V_GaH_3 near the interface of amorphous Al2O3 on amorphous InGaZnO4, distance from interface 1 into the amorphous InGaZnO4: 2.2 Å by r2SCAN meta-GGA (remark: one site in one model; includes a wider rearrangement of the stack; not checked against measurements) → interstitial-H binding energy (positive if bound) relative to 3 separate H_i 4.7 Å into amorphous InGaZnO4, Fermi energy at the a-InGaZnO4 VBM -1.37 eV